Computed values

The reaction CCTBA → Co2(CO)5(C6H10)* + CO (CCTBA = dicobalt hexacarbonyl tert-butylacetylene) on methylated amorphous SiO2 as a model for SiOCH, with 2.8 Si–CH3 nm⁻² and 1.4 OH nm⁻² (A = 1.45 nm², P = 10 Pa) was studied in transition-state theory on rev-vdW-DF2//r2SCAN+rVV10 (remark: this method missed its lab check on sticking probabilities; from a constrained structure, not a true saddle; one patch of a glass that a learned potential made; the slab may have a lower form; with estimated vibrations), where its log10 of the net rate per site in s⁻¹ at 150 °C, ignoring competing reactions equals -14.6, its log10 of the net rate per site in s⁻¹ at 250 °C, ignoring competing reactions equals -12.4, its log10 of the net rate per site in s⁻¹ at 350 °C, ignoring competing reactions equals -11.0 and its log10 of the net rate per site in s⁻¹ at 450 °C, ignoring competing reactions equals -9.8. Within transition-state theory on HSE06-D3(BJ)//r2SCAN+rVV10, the reaction Hf(NMe2)4 → HfC8H24N4(H)* (in which the surface's O-H bond parts, with what it took from the surface in brackets; Hf(NMe2)4 = tetrakis(dimethylamido)hafnium) on aminated monoclinic HfO2(001), with 3.8 bridging NH2 and 3.8 bridging OH per nm² (1.06 nm² cell, gas at 10 Pa) (remark: r2SCAN+rVV10 missed its lab check on sticking probabilities; crowded by its periodic images; the product can fall back, so it assumes a further step that takes 1 s; the slab has a lower form; with estimated vibrations) is found to have a log10 of the net rate per site in s⁻¹ at 150 °C, ignoring competing reactions of 4.1, a log10 of the net rate per site in s⁻¹ at 250 °C, ignoring competing reactions of 0.2, a log10 of the net rate per site in s⁻¹ at 350 °C, ignoring competing reactions of -3.0 and a log10 of the net rate per site in s⁻¹ at 450 °C, ignoring competing reactions of -5.2. The reaction C5H4N* + H2 → pyridine + H* at a full inhibitor layer of pyridine (bound by pyridine → C5H4N* + H*; 3.8 per nm²) on clean C54-TiSi2(001) (A = 1.57 nm², P = 10 Pa) was studied in transition-state theory on r2SCAN+rVV10 (remark: this method missed its lab check on layers' densities and losses; a higher saddle may lie on the way; may be too slow, as its settled product isn't used; other bonds change too; the loss may only thin the layer; the slab has a lower form), where its log10 of the net rate per site in s⁻¹ at 150 °C, ignoring competing reactions equals -14.6, its log10 of the net rate per site in s⁻¹ at 250 °C, ignoring competing reactions equals -10.4, its log10 of the net rate per site in s⁻¹ at 350 °C, ignoring competing reactions equals -7.9 and its log10 of the net rate per site in s⁻¹ at 450 °C, ignoring competing reactions equals -6.3. Within transition-state theory on r2SCAN+rVV10, the reaction AlH3(NMe3) → AlH2(NMe3)* + H* (AlH3(NMe3) = trihydrido(trimethylamine)aluminium) on clean TiN(100) (A = 1.16 nm², P = 10 Pa) (remark: this method missed its lab check on sticking probabilities; its electronic state is in doubt; the product can fall back, so it assumes a further step that takes 1 s; with estimated vibrations) is found to have a log10 of the net rate per site in s⁻¹ at 150 °C, ignoring competing reactions of -10.8, a log10 of the net rate per site in s⁻¹ at 250 °C, ignoring competing reactions of -8.8, a log10 of the net rate per site in s⁻¹ at 350 °C, ignoring competing reactions of -7.5 and a log10 of the net rate per site in s⁻¹ at 450 °C, ignoring competing reactions of -6.6. The reaction [C8H18O3P]* + Ru(tmm)(CO)3 → [C8H18O3P]Ru(tmm)(CO)2* + CO (Ru(tmm)(CO)3 = tricarbonyl(trimethylenemethane)ruthenium) at a full inhibitor layer of octylphosphonic acid (bound by OctPO3H2 → PC8H18O3* + ½ H2; 5.4 per nm²), less one molecule per cell, on bare Cu(111) (1.48 nm² cell, gas at 10 Pa) was studied in transition-state theory on rev-vdW-DF2//r2SCAN+rVV10 (remark: not checked against measurements; from a constrained structure, not a true saddle; its electronic state is in doubt; the final products' energy is unknown; the reference layer relaxed to a lower form; with estimated vibrations), where its log10 of the net rate per site in s⁻¹ at 150 °C, ignoring competing reactions equals -48.6, its log10 of the net rate per site in s⁻¹ at 250 °C, ignoring competing reactions equals -39.5 and its log10 of the net rate per site in s⁻¹ at 350 °C, ignoring competing reactions equals -33.3. The reaction MoO2(acac)2 → MoO2(acac)* + acac* (MoO2(acac)2 = bis(acetylacetonato)dioxomolybdenum) on bare Pt(111) slab (A = 1.67 nm², P = 10 Pa) was studied in transition-state theory on r2SCAN+rVV10 (remark: this method missed its lab check on sticking probabilities; a lower path may exist; a structure isn't fully relaxed; its electronic state is in doubt; the product can fall back, so it assumes a further step that takes 1 s; the saddle covers only part of the step; with estimated vibrations), where its log10 of the net rate per site in s⁻¹ at 150 °C, ignoring competing reactions equals -3.9, its log10 of the net rate per site in s⁻¹ at 250 °C, ignoring competing reactions equals -0.5, its log10 of the net rate per site in s⁻¹ at 350 °C, ignoring competing reactions equals 0.2 and its log10 of the net rate per site in s⁻¹ at 450 °C, ignoring competing reactions equals -0.7. The reaction O-H* + Hf(MeCp)2Me(OMe) → O-Hf(MeCp)2(OMe)* + CH4 (Hf(MeCp)2Me(OMe) = methoxo(methyl)bis(methylcyclopentadienyl)hafnium) on 4H-SiC(0001), with one OH on each top Si atom (0.98 nm² cell, gas at 10 Pa) was studied in transition-state theory on HSE06-D3(BJ)//r2SCAN+rVV10 (remark: r2SCAN+rVV10 missed its lab check on sticking probabilities; on the hexagonally stacked one of this polytype's two terraces; the saddle may be that of another motion), where its log10 of the net rate per site in s⁻¹ at 150 °C, ignoring competing reactions equals -10.4, its log10 of the net rate per site in s⁻¹ at 250 °C, ignoring competing reactions equals -9.3, its log10 of the net rate per site in s⁻¹ at 350 °C, ignoring competing reactions equals -8.5 and its log10 of the net rate per site in s⁻¹ at 450 °C, ignoring competing reactions equals -7.9. Within transition-state theory on rev-vdW-DF2//r2SCAN+rVV10, the reaction O-H* + MoCl5 → O-MoCl4* + HCl at a full inhibitor layer of bis(dimethylamino)dimethylsilane (bound by SiMe2(NMe2)2 + H* → SiC4H12N* + C2H7N; 2.0 per nm²), less one molecule per cell, on Mo native oxide, modeled as a-MoO3 with 4.1 OH/nm² (A = 1.46 nm², P = 10 Pa) (remark: not checked against measurements; from a constrained structure, not a true saddle; one patch of a glass that a learned potential made; the reference layer relaxed to a lower form; the top may be a constrained point on the way into the layer; with estimated vibrations) is found to have a log10 of the net rate per site in s⁻¹ at 250 °C, ignoring competing reactions of 4.1, a log10 of the net rate per site in s⁻¹ at 400 °C, ignoring competing reactions of 4.1 and a log10 of the net rate per site in s⁻¹ at 550 °C, ignoring competing reactions of 3.8. The reaction [C5H14NSi]* + HfCp2Me2 → Me* + [C5H14NSi]Hf(C5H5)2Me* (HfCp2Me2 = bis(cyclopentadienyl)dimethylhafnium) at a full inhibitor layer of (dimethylamino)trimethylsilane (bound by SiMe3(NMe2) → SiC5H14N* + ½ H2; 1.9 per nm²) on bare Ru(0001) slab (A = 1.57 nm², P = 10 Pa) was studied in transition-state theory on rev-vdW-DF2//r2SCAN+rVV10 (remark: not checked against measurements; from a constrained structure, not a true saddle; the product can fall back, so it assumes a further step that takes 1 s; with estimated vibrations), where its log10 of the net rate per site in s⁻¹ at 150 °C, ignoring competing reactions equals -16.9, its log10 of the net rate per site in s⁻¹ at 250 °C, ignoring competing reactions equals -16.5 and its log10 of the net rate per site in s⁻¹ at 350 °C, ignoring competing reactions equals -16.2. The reaction Mo(CO)6 → MoC6O6(NH2)* (in which the surface's Si-N bond parts, with what it took from the surface in brackets) at a full inhibitor layer of octylphosphonic acid (bound by OctPO3H2 + NH2* → PC8H18O3* + NH3; 4.3 per nm²) on amorphous Si3N4 with 4.3 NH2 and 4.3 NH per nm² (1.16 nm² cell, gas at 10 Pa) was studied in transition-state theory on HSE06-D3(BJ)//r2SCAN+rVV10 (remark: not checked against measurements; from a constrained structure, not a true saddle; its edge-sharing tetrahedra may be unusually reactive; one patch of a glass that a learned potential made; other bonds change too; the final products' energy is unknown; the slab has a lower form; with estimated vibrations), where its log10 of the net rate per site in s⁻¹ at 150 °C, ignoring competing reactions equals -94.7, its log10 of the net rate per site in s⁻¹ at 250 °C, ignoring competing reactions equals -76.7 and its log10 of the net rate per site in s⁻¹ at 350 °C, ignoring competing reactions equals -64.4. The reaction O-H* + Ru(tmm)(CO)3 → O-Ru(CO)3(tmm·H)* (Ru(tmm)(CO)3 = tricarbonyl(trimethylenemethane)ruthenium) at a full inhibitor layer of acetylacetone (enol) (bound by Hacac + OH* → C5H7O2* + H2O; 2.5 per nm²) on disordered RuO2 layer on Ru(0001), with 3.8 OH per nm² (a model of ruthenium's native oxide) (1.57 nm² cell, gas at 10 Pa) was studied in transition-state theory on rev-vdW-DF2//r2SCAN+rVV10 (remark: not checked against measurements; its electronic state is in doubt; one patch of a glass that a learned potential made; the product can fall back, so it assumes a further step that takes 1 s; with estimated vibrations), where its log10 of the net rate per site in s⁻¹ at 150 °C, ignoring competing reactions equals -21.5, its log10 of the net rate per site in s⁻¹ at 250 °C, ignoring competing reactions equals -20.1 and its log10 of the net rate per site in s⁻¹ at 350 °C, ignoring competing reactions equals -19.1. The reaction HfI4 → HfI4* (between the inhibitors) at a full inhibitor layer of bis(dimethylamino)dimethylsilane (bound by SiMe2(NMe2)2 → SiC4H12N* + C2H6N*; 1.3 per nm²) on bare W(110) slab (A = 1.48 nm², P = 10 Pa) was studied in transition-state theory on optB88-vdW//r2SCAN+rVV10 (remark: not checked against measurements; from a constrained structure, not a true saddle; the inhibitors move aside, over an unknown barrier; the top may be a constrained point on the way into the layer; with estimated vibrations), where its log10 of the net rate per site in s⁻¹ at 250 °C, ignoring competing reactions equals -10.1 and its log10 of the net rate per site in s⁻¹ at 350 °C, ignoring competing reactions equals -8.7. Within transition-state theory on rev-vdW-DF2//r2SCAN+rVV10, the reaction Ru(EtCp)* + H2 → RuH(EtCp)* + H* (with that H on an atom that held the fragment) on a-Al2O3 (7.2 OH/nm²) bearing O-Ru(EtCp)* formed by O-H* + Ru(EtCp)(dmpd) → O-Ru(EtCp)* + Hdmpd (A = 1.11 nm², P = 10 Pa) (remark: not checked against measurements; a bond of the adsorbed molecule is much longer than in the gas; one patch of a glass that a learned potential made; the product can fall back, so it assumes a further step that takes 1 s; the slab has a lower form) is found to have a log10 of the net rate per site in s⁻¹ at 150 °C, ignoring competing reactions of -14.8, a log10 of the net rate per site in s⁻¹ at 250 °C, ignoring competing reactions of -14.0, a log10 of the net rate per site in s⁻¹ at 350 °C, ignoring competing reactions of -13.5 and a log10 of the net rate per site in s⁻¹ at 450 °C, ignoring competing reactions of -13.1. The reaction Ge-H* + MoOCl4 → Ge-MoOCl3* + HCl on hydrogen-passivated Si0.5Ge0.5(100)-(2×1) surface with a single H on every dimer atom (A = 1.22 nm², P = 10 Pa) was studied in transition-state theory on optB88-vdW//r2SCAN+rVV10 (remark: r2SCAN+rVV10 missed its lab check on sticking probabilities; an electron probably moves on adsorption; one random arrangement of the alloy; with estimated vibrations), where its log10 of the net rate per site in s⁻¹ at 150 °C, ignoring competing reactions equals 1.4, its log10 of the net rate per site in s⁻¹ at 250 °C, ignoring competing reactions equals 1.2, its log10 of the net rate per site in s⁻¹ at 350 °C, ignoring competing reactions equals 1.1 and its log10 of the net rate per site in s⁻¹ at 450 °C, ignoring competing reactions equals 1.1. The reaction Ru(dmbd)(CO)3 → C9H9O3Ru* + H* (by C-H scission; Ru(dmbd)(CO)3 = tricarbonyl(2,3-dimethylbutadiene)ruthenium) on clean NiAl(110) (A = 0.92 nm², P = 10 Pa) was studied in transition-state theory on optB88-vdW//r2SCAN+rVV10 (remark: r2SCAN+rVV10 missed its lab check on sticking probabilities; assumes that the H is carried off; other bonds change too; the adsorbed molecule has a nearly broken bond; with estimated vibrations), where its log10 of the net rate per site in s⁻¹ at 150 °C, ignoring competing reactions equals -2.4, its log10 of the net rate per site in s⁻¹ at 250 °C, ignoring competing reactions equals -2.6, its log10 of the net rate per site in s⁻¹ at 350 °C, ignoring competing reactions equals -2.8 and its log10 of the net rate per site in s⁻¹ at 450 °C, ignoring competing reactions equals -2.8. The reaction Ru(dmbd)(CO)3 → C9H9O3Ru* + H* (by C-H scission, with the H going to the surface's N; Ru(dmbd)(CO)3 = tricarbonyl(2,3-dimethylbutadiene)ruthenium) on bare cubic TaN(100), distorted (1.54 nm² cell, gas at 10 Pa) was studied in transition-state theory on rev-vdW-DF2//r2SCAN+rVV10 (remark: this method missed its lab check on sticking probabilities; a structure isn't fully relaxed; includes a rearrangement of the surface; its electronic state is in doubt; the adsorbed molecule has a nearly broken bond; the ideal slab's distortion is peculiar to this cell; the product can fall back, so it assumes a further step that takes 1 s; with estimated vibrations), where its log10 of the net rate per site in s⁻¹ at 150 °C, ignoring competing reactions equals -7.6, its log10 of the net rate per site in s⁻¹ at 250 °C, ignoring competing reactions equals -6.0, its log10 of the net rate per site in s⁻¹ at 350 °C, ignoring competing reactions equals -4.9 and its log10 of the net rate per site in s⁻¹ at 450 °C, ignoring competing reactions equals -4.2. The reaction [C4H9O3P]H* + MoCl5 → [C4H9O3P]MoCl4* + HCl at a full inhibitor layer of butylphosphonic acid (bound by BuPO3H2 → PC4H10O3* + H*; 2.8 per nm²) on wurtzite CoO(0001) with 5.7 bridging OH per nm² (a model of cobalt's native oxide) (1.40 nm² cell, gas at 10 Pa) was studied in transition-state theory on r2SCAN+rVV10 (remark: not checked against measurements; a chelated product may be lower; an unconfirmed saddle; its electronic state is in doubt; the separated products may be too high; with estimated vibrations), where its log10 of the net rate per site in s⁻¹ at 250 °C, ignoring competing reactions equals 3.9, its log10 of the net rate per site in s⁻¹ at 400 °C, ignoring competing reactions equals 4.1 and its log10 of the net rate per site in s⁻¹ at 550 °C, ignoring competing reactions equals 4.0. Within transition-state theory on rev-vdW-DF2//r2SCAN+rVV10, the reaction CoCp2 → C10H9Co* + H* (by C-H scission; CoCp2 = bis(cyclopentadienyl)cobalt) on bare Mo(110) (1.12 nm² cell, gas at 10 Pa) (remark: this method missed its lab check on sticking probabilities; crowded by its periodic images; the adsorbed molecule has a nearly broken bond) is found to have a log10 of the net rate per site in s⁻¹ at 150 °C, ignoring competing reactions of 4.3, a log10 of the net rate per site in s⁻¹ at 250 °C, ignoring competing reactions of 4.2, a log10 of the net rate per site in s⁻¹ at 350 °C, ignoring competing reactions of 4.2 and a log10 of the net rate per site in s⁻¹ at 450 °C, ignoring competing reactions of 4.2. Within transition-state theory on r2SCAN+rVV10, the reaction MoCl5 → MoCl4* + Cl* at a full inhibitor layer of (dimethylamino)trimethylsilane (bound by SiMe3(NMe2) + H* → SiC3H9* + C2H7N; 2.8 per nm²) on hydroxyl-covered wurtzite ZnO(0001) (bridging OH coverage 5.6 nm⁻²) (A = 1.44 nm², P = 10 Pa) (remark: not checked against measurements; from a constrained structure, not a true saddle; in the adsorbed product the ligand only bridges to the surface; the polar slab has an unscreened field; the product can fall back, so it assumes a further step that takes 1 s; the top may be a constrained point on the way into the layer; with estimated vibrations) is found to have a log10 of the net rate per site in s⁻¹ at 250 °C, ignoring competing reactions of -11.0, a log10 of the net rate per site in s⁻¹ at 400 °C, ignoring competing reactions of -11.8 and a log10 of the net rate per site in s⁻¹ at 550 °C, ignoring competing reactions of -12.4. Within transition-state theory on r2SCAN+rVV10, the reaction O-H* + Hf(NEtMe)4 → O-Hf(NEtMe)3* + HNEtMe (Hf(NEtMe)4 = tetrakis(ethylmethylamido)hafnium) on a-InGaZnO4 (6.9 OH/nm²) (A = 2.33 nm², P = 10 Pa) (remark: this method missed its lab check on sticking probabilities; includes a rearrangement of the surface; one patch of a glass that a learned potential made; other bonds change too; the adsorbed molecule has a nearly broken bond; the slab has a lower form) is found to have a log10 of the net rate per site in s⁻¹ at 150 °C, ignoring competing reactions of 4.1, a log10 of the net rate per site in s⁻¹ at 250 °C, ignoring competing reactions of 4.1, a log10 of the net rate per site in s⁻¹ at 350 °C, ignoring competing reactions of 4.0 and a log10 of the net rate per site in s⁻¹ at 450 °C, ignoring competing reactions of 4.0.